First-principles data

At the r²SCAN + T-matrix and Boltzmann transport level, Al_C in 4H-silicon carbide (4H, Al displaced from the h C lattice site like an interstitial adjacent to a vacancy, +3 charge state, 2 unpaired electrons, no free-carrier scattering, defect density 1×10²⁰ /cm³) (remark: this method missed its lab check on dopants that give free carriers; leaves out scattering by the defect's spin or reorientation) shows an average defect scattering rate of 2 THz phonons from mass contrast alone of 0.021 ns⁻¹, an average defect scattering rate of 3 THz phonons from mass contrast alone of 0.11 ns⁻¹, an average defect scattering rate of 4 THz phonons from mass contrast alone of 0.38 ns⁻¹, an average defect scattering rate of 6 THz phonons from mass contrast alone of 2.5 ns⁻¹, an average defect scattering rate of 8 THz phonons from mass contrast alone of 15 ns⁻¹ and an average defect scattering rate of 12 THz phonons from mass contrast alone of 11 ns⁻¹. At the HSE06 at r²SCAN's lattice level, O on As's site next to Si on Ga's site in zinc-blende GaAs (space group F-43m) (charge +2, Cs symmetry, local vibrational mode: the 2nd highest of 4) shows a harmonic wavenumber for a supercell of 64 lattice sites with single-k-point sampling of 411 cm⁻¹. According to HSE06 hybrid DFT, the (Sn_Hf + Nᵢ) complex in monoclinic hafnia (space group P2₁/c) (most stable geometry for each charge state) (remark: not checked against measurements) has a formation energy relative to the unstrained crystal at -1.5% hydrostatic volume strain, charge -3, Fermi energy at the valence band edge of 152 meV, a formation energy relative to the unstrained crystal at +1.5% hydrostatic volume strain, charge -3, Fermi energy at the valence band edge of -91 meV, a formation enthalpy change of the defect in charge state -3 with -2% equibiaxial strain in the (001) plane, Fermi energy at the valence-band edge of 172 meV, a formation enthalpy change of the defect in charge state -3 with +2% equibiaxial strain in the (001) plane, Fermi energy at the valence-band edge of -30 meV, a ΔE_f (q = -3, E_F = E_VBM) at -1% strain under uniaxial stress along [100] of 88 meV and a ΔE_f (q = -3, E_F = E_VBM) at +1% strain under uniaxial stress along [100] of -74 meV. At the HSE06 hybrid DFT level, the (Au_Si + Se_Si) complex in diamond cubic silicon (charge 0, spin 1/2, about Cs symmetry, nucleus: Si with 4 Si at 2.36 to 2.37 Å, 5.9 Å from the atom with the most spin, mean of 2 alike) (remark: sensitive to the k-mesh) shows a ∫(ρ↑ − ρ↓) dV over the atom's Voronoi cell of 0.036 electrons, a s contribution to the site's PAW-sphere spin magnetisation of 0.004 electrons, a p-projected spin magnetization within the atom's PAW sphere of 0.013 electrons and an integrated d spin density inside the atomic PAW sphere of 0.001 electrons.